Calculated properties

Within hybrid DFT (HSE06), a calcium dopant on a magnesium site in MgIr2In in #225 (site fraction 1/8) is found to have an energy of substitution of 1.07 eV.

Within r2SCAN+D3(BJ), Ca2BiSbSe4F2 in #74 is found to have an average nearest-neighbor distance around Sb (CN = 5) of 2.809 Å.

Within DFT (PBEsol), KAlTe2 in #15 is found to have an average volume per atom of 35.5 Å³/atom.

Y3AsS2(10-10) surface in #164 (10.2 Å thick) was studied in SOGGA, where its density of states N(E) averaged over approximately EF ± 0.2 eV equals 0.515 states/eV per atom.

Ta2Cu3Ga in #10 was studied in hybrid DFT (HSE06), where its density of states N(E) averaged over approximately EF ± 0.4 eV equals 0.573 states/eV per atom.

A sheet of ReSTe in P-1 (1 layer) was studied in rVV10, where its cleavage energy equals 0.44 J/m².

Within AM05, RhPd5(101) surface in #123 (5.3 Å thick) (remark: doubtful: it includes the strain energy of another functional's geometry) is found to have a surface energy γ of 2.11 J/m².

The (010) surface of Ca2MgO3 in Immm (11.6 Å film) was studied in HSE03, where its EA equals 1.01 eV.